Computed values

With r2SCAN+D4, we obtain for a neutral nitrogen vacancy defect in ThSi2N2 (P-3m1) a change in net magnetic moment per vacancy of 0.00 μ_B.
With r²SCAN, we obtain for a neutral calcium vacancy defect in CaY4AgAlBi (Fmmm) a change in net magnetic moment per vacancy of 0.00 μ_B.
With HSE06, we obtain for a neutral oxygen vacancy defect in indium arsenate (InAsO4) (I-4) a change in net magnetic moment per vacancy of 0.00 μ_B.
With r²SCAN, we obtain for a neutral Tl vacancy in TlYW2O8 (I-4) a change in net magnetic moment per vacancy of 0.00 μ_B.
With r²SCAN, we obtain for a neutral oxygen vacancy defect in pyrochlore La2Ir2O7 a change in net magnetic moment per vacancy of 3.05 μ_B.
Calculations on a neutral rhodium vacancy defect in Ca3Mg8Rh4 (Fm-3m) with r²SCAN yield a change in net magnetic moment per vacancy of 0.00 μ_B.
With r²SCAN, we obtain for a neutral tellurium vacancy defect in Ca16Si3BiSbTe7 (P1) a change in net magnetic moment per vacancy of 0.00 μ_B.
Calculations on a neutral nitrogen vacancy defect in YHf2N3 (P-3m1) with r²SCAN yield a change in net magnetic moment per vacancy of 0.00 μ_B.